Simulation summary

With GGA-PBEsol, we obtain for wurtzite Al0.75Sc0.25N with Ga on 16.7% of the cation sites ((0001) film at +2% biaxial strain, one quasi-random Al28Sc12Ga8N48 cell, uniform polarization reversal through the layered hexagonal structure) a spontaneous polarization (half the charge switched along c) of 105.9 μC/cm².
With LDA, we obtain for AlN (wurtzite), Gd content 16.7% of cation sites ((0001) thin film, in-plane biaxial strain +3%, one Al40Gd8N48 quasirandom supercell, homogeneous ferroelectric switching along the path through the planar h-BN-like configuration) a spontaneous polarization (half the charge switched along c) of 105.8 μC/cm².
With GGA-PBEsol, we obtain for GaN (wurtzite), B content 2.08% of cation sites (stress-free, one Ga47BN48 SQS, homogeneous ferroelectric reversal along the path through the layered-hexagonal nonpolar reference) a spontaneous polarization (half the charge switched along c) of 134.9 μC/cm².
With LDA, we obtain for wurtzite-type AlN (-1% biaxially strained (0001) film, concerted polarization flip through the flat-layered hexagonal structure) a spontaneous polarization (half the charge switched along c) of 141.1 μC/cm².
Calculations on AlN (wurtzite), Sc content 50% of cation sites ((0001) thin film, in-plane biaxial strain +1%, one Al24Sc24N48 quasirandom supercell, homogeneous ferroelectric switching along the path through the planar h-BN-like configuration) with r²SCAN+rVV10 yield a spontaneous polarization (half the charge switched along c) of 66.8 μC/cm², a mean travel of the anions relative to the cations of 0.620 Å and an effective charge of an anion over its travel of -3.20 e.
With GGA-PBEsol, we obtain for ZnO (wurtzite), Mg content 33.3% of cation sites ((0001) thin film, in-plane biaxial strain -1%, one Zn32Mg16O48 quasirandom supercell, homogeneous ferroelectric switching along the path through the planar h-BN-like configuration) a spontaneous polarization (half the charge switched along c) of 86.9 μC/cm².
Calculations on orthorhombic Pca2₁ HfO2 ((111) film, 0% biaxial strain, homogeneous switching with exchange of the polar and spacer layers) with r²SCAN+rVV10 (remark: not checked against measurements) yield a spontaneous polarization (half the charge switched along c) of 53.9 μC/cm² and a spontaneous polarization (normal to the film) of 31.5 μC/cm².
With LDA, we obtain for wurtzite Ga0.75Sc0.25N with Gd on 8.33% of the cation sites (stress-free, one quasi-random Ga32Sc12Gd4N48 cell, uniform polarization reversal through the layered hexagonal structure) a spontaneous polarization (half the charge switched along c) of 115.1 μC/cm².
Calculations on AlN (wurtzite), Sc content 8.33% of cation sites ((0001) thin film, in-plane biaxial strain +1%, one Al44Sc4N48 quasirandom supercell, homogeneous ferroelectric switching along the path through the planar h-BN-like configuration) with r²SCAN yield a spontaneous polarization (half the charge switched along c) of 124.2 μC/cm².
Calculations on GaN (wurtzite), B content 8.33% of cation sites ((0001) thin film, in-plane biaxial strain +3%, one Ga44B4N48 quasirandom supercell, homogeneous ferroelectric switching along the path through the planar h-BN-like configuration) with r²SCAN yield a spontaneous polarization (half the charge switched along c) of 127.5 μC/cm².
With LDA, we obtain for AlN (wurtzite), B content 16.7% of cation sites ((0001) thin film, in-plane biaxial strain +3%, one Al40B8N48 quasirandom supercell, homogeneous ferroelectric switching along the path through the planar h-BN-like configuration) a spontaneous polarization (half the charge switched along c) of 130.4 μC/cm².
Calculations on wurtzite AlN with Sc on 33.3% of the cation sites (stress-free, one quasi-random Al32Sc16N48 cell, uniform polarization reversal through the layered hexagonal structure) with r²SCAN+rVV10 yield a spontaneous polarization (half the charge switched along c) of 110.5 μC/cm², a mean travel of the anions relative to the cations of 1.051 Å and an effective charge of an anion over its travel of -3.02 e.
Calculations on wurtzite GaN with Sc on 50% of the cation sites ((0001) film at -1% biaxial strain, one quasi-random Ga24Sc24N48 cell, uniform polarization reversal through the layered hexagonal structure) with r²SCAN yield a spontaneous polarization (half the charge switched along c) of 109.6 μC/cm².
With r²SCAN+rVV10, we obtain for wurtzite AlN doped with Y (8.33% of all cation sites), with the dopants restricted to alternating c-planes (stress-free Al44Y4N48 supercell, coherent polarization reversal via the layered hexagonal structure) a spontaneous polarization (half the charge switched along c) of 127.5 μC/cm², a mean travel of the anions relative to the cations of 1.168 Å and an effective charge of an anion over its travel of -2.97 e.
Calculations on Al0.67Sc0.33N (wurtzite), O content 6.25% of anion sites, compensating cation vacancies 2.08% of cation sites (stress-free, one Al31Sc16N45O3 SQS, homogeneous ferroelectric reversal along the path through the layered-hexagonal nonpolar reference) with r²SCAN+rVV10 yield a spontaneous polarization (half the charge switched along c) of 106.4 μC/cm², a mean travel of the anions relative to the cations of 1.041 Å and an effective charge of an anion over its travel of -2.94 e.
With GGA-PBEsol, we obtain for GaN (wurtzite), Y content 8.33% of cation sites (stress-free, one Ga44Y4N48 SQS, homogeneous ferroelectric reversal along the path through the layered-hexagonal nonpolar reference) a spontaneous polarization (half the charge switched along c) of 127.0 μC/cm².
With r²SCAN, we obtain for wurtzite Al0.75Sc0.25N with Y on 8.33% of the cation sites ((0001) film at +1% biaxial strain, one quasi-random Al32Sc12Y4N48 cell, uniform polarization reversal through the layered hexagonal structure) a spontaneous polarization (half the charge switched along c) of 103.0 μC/cm².
Calculations on wurtzite GaN doped with Sc (41.7% of all cation sites), with the dopants restricted to alternating c-planes (stress-free Ga28Sc20N48 supercell, coherent polarization reversal via the layered hexagonal structure) with r²SCAN yield a spontaneous polarization (half the charge switched along c) of 113.5 μC/cm².
With GGA-PBEsol, we obtain for wurtzite AlN with Sc on 4.17% of the cation sites (stress-free, one quasi-random Al46Sc2N48 cell, uniform polarization reversal through the layered hexagonal structure) a spontaneous polarization (half the charge switched along c) of 131.3 μC/cm².
With GGA-PBEsol, we obtain for Al0.67Sc0.33N (wurtzite), Y content 12.5% of cation sites (stress-free, one Al26Sc16Y6N48 SQS, homogeneous ferroelectric reversal along the path through the layered-hexagonal nonpolar reference) a spontaneous polarization (half the charge switched along c) of 91.4 μC/cm².
Calculations on ZnO (wurtzite), Mg content 50% of cation sites ((0001) thin film, in-plane biaxial strain +1%, one Zn24Mg24O48 quasirandom supercell, homogeneous ferroelectric switching along the path through the planar h-BN-like configuration) with r²SCAN yield a spontaneous polarization (half the charge switched along c) of 75.8 μC/cm².
With r²SCAN+rVV10, we obtain for wurtzite Al0.75Sc0.25N with O on 12.5% of the anion sites and compensating vacancies on 4.17% of the cation sites (stress-free, one quasi-random Al34Sc12N42O6 cell, uniform polarization reversal through the layered hexagonal structure) a spontaneous polarization (half the charge switched along c) of 106.5 μC/cm², a mean travel of the anions relative to the cations of 1.037 Å and an effective charge of an anion over its travel of -2.88 e.
With GGA-PBEsol, we obtain for GaN (wurtzite), Gd content 8.33% of cation sites ((0001) thin film, in-plane biaxial strain 0%, one Ga44Gd4N48 quasirandom supercell, homogeneous ferroelectric switching along the path through the planar h-BN-like configuration) a spontaneous polarization (half the charge switched along c) of 126.9 μC/cm².
Calculations on w-Al0.75Sc0.25N with Zn at 18.8% of the metal sites and charge-balancing vacancies at 6.25% of the N sites (stress-free, one Al27Sc12Zn9N45 SQS, homogeneous ferroelectric reversal along the path through the layered-hexagonal nonpolar reference) with r²SCAN yield a spontaneous polarization (half the charge switched along c) of 99.4 μC/cm².
Calculations on Al0.67Sc0.33N (wurtzite), B content 12.5% of cation sites (stress-free, one Al26Sc16B6N48 SQS, homogeneous ferroelectric reversal along the path through the layered-hexagonal nonpolar reference) with r²SCAN yield a spontaneous polarization (half the charge switched along c) of 101.0 μC/cm².
With GGA-PBEsol, we obtain for GaN (wurtzite), B content 4.17% of cation sites ((0001) thin film, in-plane biaxial strain -1%, one Ga46B2N48 quasirandom supercell, homogeneous ferroelectric switching along the path through the planar h-BN-like configuration) a spontaneous polarization (half the charge switched along c) of 140.2 μC/cm².
With r²SCAN+rVV10, we obtain for wurtzite Al0.67Sc0.33N with Ga on 25% of the cation sites (stress-free, one quasi-random Al20Sc16Ga12N48 cell, uniform polarization reversal through the layered hexagonal structure) a spontaneous polarization (half the charge switched along c) of 113.9 μC/cm², a mean travel of the anions relative to the cations of 1.110 Å and an effective charge of an anion over its travel of -3.02 e.
Calculations on wurtzite-type GaN (+1% biaxially strained (0001) film, concerted polarization flip through the flat-layered hexagonal structure) with GGA-PBEsol yield a spontaneous polarization (half the charge switched along c) of 129.9 μC/cm².
With r²SCAN+rVV10, we obtain for wurtzite GaN doped with Sc (16.7% of all cation sites), with the dopants restricted to alternating c-planes (stress-free Ga40Sc8N48 supercell, coherent polarization reversal via the layered hexagonal structure) a spontaneous polarization (half the charge switched along c) of 126.4 μC/cm², a mean travel of the anions relative to the cations of 1.250 Å and an effective charge of an anion over its travel of -2.98 e.
Calculations on wurtzite AlN with Sc on 16.7% of the cation sites, with the dopants confined to every second basal plane (stress-free, Al40Sc8N48 cell, uniform polarization reversal through the layered hexagonal structure) with GGA-PBEsol yield a spontaneous polarization (half the charge switched along c) of 123.3 μC/cm².
Calculations on Al0.75Sc0.25N (wurtzite), Ga content 8.33% of cation sites ((0001) thin film, in-plane biaxial strain -3%, one Al32Sc12Ga4N48 quasirandom supercell, homogeneous ferroelectric switching along the path through the planar h-BN-like configuration) with LDA yield a spontaneous polarization (half the charge switched along c) of 136.6 μC/cm².
Calculations on wurtzite Ga0.75Sc0.25N with Y on 16.7% of the cation sites (stress-free, one quasi-random Ga28Sc12Y8N48 cell, uniform polarization reversal through the layered hexagonal structure) with r²SCAN+rVV10 yield a spontaneous polarization (half the charge switched along c) of 103.2 μC/cm², a mean travel of the anions relative to the cations of 1.095 Å and an effective charge of an anion over its travel of -3.04 e.